Within BEEF-vdW, SnSi2CGe2 (Imm2, orthorhombic) is found to have a V/N of 19.9 Å³/atom.